{"compound": "m-ZrO2", "system": "Nb_Zr-F_O pair, charge 0, spin 1, on the O site with 3 Zr at a mean 2.09 Å, about C1 symmetry, nucleus: Zr with 7 O at 2.06 to 2.27 Å, 3.38 Å from the atom with the most spin", "method": "HSE06", "remark": "hardly checked against measurements for such a metal; the isotropic part is numerically unsure by about 3 MHz; the isotropic part lacks core polarization", "isotropic ⁹¹Zr hyperfine coupling a [MHz]": -4.00}